Compound & Symmetry & Method & Remark & Mixing enthalpy with respect to Pm-3m CsCdBr$_3$ and Pm-3m CsCdI$_3$ [meV per atom] \\
\hline
tetragonal Cs$_2$Cd$_2$I$_5$Br & I4/mmm, tetragonal & MACE-MPA-0 (machine-learned potential) & doubtful: the cell and its end members may not have kept one structure & 2.421 \\